At the r2SCAN level, a complex of a vacant Ga site and Si replacing Ga in indium gallium zinc oxide [P2/m] (Ga/Zn row ordering, q = -2) (remark: such values missed their lab check, which had only other elements) shows a defect-induced change in the 2p binding energy of one zinc atom 2.7 Å from the center of the defect (initial-state model, relative to the perfect crystal) of -0.92 eV, a defect-induced change in the 2p binding energy of one zinc atom 2.8 Å from the center of the defect (initial-state model, relative to the perfect crystal) of -0.70 eV, a defect-induced change in the 2p binding energy of one gallium atom 3.6 Å from the center of the defect (initial-state model, relative to the perfect crystal) of -1.09 eV, an initial-state Zn 2p BE shift vs. pristine bulk (one atom at 4.3 Å from the defect center, lower-valued of 2 distinct environments there) of -1.11 eV, a Zn 2p BE(defective) − BE(pristine), initial state only, single atom, higher-valued of 2 kinds of site at 4.3 Å from the defect centre of -0.14 eV and a defect-induced change in the 2p binding energy of one gallium atom 4.9 Å from the center of the defect (initial-state model, relative to the perfect crystal) of -0.16 eV. According to r2SCAN, a complex of Si replacing Zn and N replacing O in zinc(II) oxide (defect charge of +1) (remark: such values missed their lab check, which had only other elements) has a Zn 2p core-electron binding energy shift ΔCEBE referenced to defect-free bulk (initial-state model, mean of 3 atoms at a distance of 2.5 Å from the defect centre) of 0.36 eV, a defect-induced change in the 2p binding energy of one zinc atom 3.0 Å from the center of the defect (initial-state model, relative to the perfect crystal) of 0.68 eV, a Zn 2p core-electron binding energy shift ΔCEBE referenced to defect-free bulk (initial-state model, mean of 2 atoms at a distance of 3.3 Å from the defect centre) of 0.73 eV, a defect-induced change in the 2p binding energy of one zinc atom 3.4 Å from the center of the defect (initial-state model, relative to the perfect crystal) of 0.70 eV, a Zn 2p core-electron binding energy shift ΔCEBE referenced to defect-free bulk (initial-state model, mean of 2 atoms at a distance of 3.8 Å from the defect centre) of 0.71 eV and a defect-induced change in the 2p binding energy of one zinc atom 4.0 Å from the center of the defect (initial-state model, relative to the perfect crystal) of 0.71 eV.